Computed values

SCAN gives the neutral H$_{\mathrm{i}}$ defect in Ba$_{2}$Pt$_{6}$SnGe (C2/m) (30-atom supercell, elemental reference states) (remark: doubtful: it includes the strain energy of another functional's geometry) a defect formation energy of 0.0 eV.
HSE06 gives the neutral V$_{\mathrm{Al}}$ defect in SrTiPt$_{2}$Al (I$\bar{4}$m2) (25-atom supercell, elemental reference states) (remark: doubtful: it includes the strain energy of another functional's geometry) a defect formation energy of 2.4 eV.